At the WC level, the (001) surface of In2AlSb3 [Pmmn] (10.5 Å film) (remark: doubtful: it includes the strain energy of another functional's geometry) shows a surface energy per unit area of 0.43 J/m².

According to r2SCAN, the (10-10) surface of Sc3ZnAl3Ge2 [P-62m] (17.6 Å film) has a surface energy per unit area of 1.22 J/m².

According to PET-OMat-S (machine-learned potential), a (110) slab of V3W2Al [P4/mmm] (8.8 Å film) has a surface energy per unit area of 2.53 J/m².

At the LAK level, a (11-20) slab of CdHgSSe [P3m1] (8.5 Å film) (remark: doubtful: it includes the strain energy of another functional's geometry) shows a surface energy per unit area of 0.29 J/m².